formula; space group; case; experiment; functional; result
wurtzite ZnSe; -; -; band gap = 2.8 eV (wurtzite); DFT (PBE); calculated E_g^dir 1.403 eV
CuO; #131; (101)-oriented surface, 5.1 Å slab; -; DFT (PBE); γ_surf 0.5 J/m²
TaWMo₂Se₈; #156; neutral Se-site vacancy (V(Se)) (site 6 of 8), 36-atom host supercell; -; PBE+D3(BJ); DOS near E_F (about ±0.4 eV) 0.259 states/eV per atom
SrH₂; -; (001) film, about 14 Å thick, with fluorine in place of the outermost hydrogen; -; r2SCAN+D4; ionisation energy 4.3 eV